1. Rh2RuAl4 in R3m, -1% biaxial strain in the (0001) plane: HSE strain energy 2.804 meV atom⁻¹, mean in-plane normal stress in the tension-positive convention -3.351 GPa
2. Ti8Ge in I4/mmm, +2% uniaxial strain along [110], other dimensions held: GFN1-xTB (tight binding) strain energy 4.782 meV atom⁻¹, longitudinal stress in uniaxial tension (+) or compression (−) 3.816 GPa
3. NiPd2CoFe4 in I4/mmm, +1.2% biaxial strain in the (001) plane: SevenNet-l3i5 (machine-learned potential) strain energy 2.084 meV atom⁻¹, mean in-plane normal stress in the tension-positive convention 2.112 GPa
4. KSbF6 in Fm-3m, +1.5% uniaxial strain along [001], other dimensions held: GGA-PBEsol strain energy 0.110 meV atom⁻¹, longitudinal stress in uniaxial tension (+) or compression (−) 0.538 GPa
5. TiCdK2O4 in I-4, +1.12% shear strain between [001] and [110]: GGA-PBEsol strain energy 0.159 meV atom⁻¹, τ_shear 0.263 GPa
6. Hf4CN3 in C2/c, +4.5% shear strain between [010] and [100]: PET-OMAD-S (machine-learned potential) strain energy 12.13 meV atom⁻¹, τ_shear 7.313 GPa
7. AlNdSi2 in P-3m1, +0.8% biaxial strain in the (0001) plane: MACE-MPA-0 (machine-learned potential) strain energy 1.141 meV atom⁻¹, mean in-plane normal stress in the tension-positive convention 1.098 GPa
8. LaAuO2 in Pnnm, +1% biaxial strain in the (010) plane: r²SCAN strain energy 1.511 meV atom⁻¹, mean in-plane normal stress in the tension-positive convention 1.595 GPa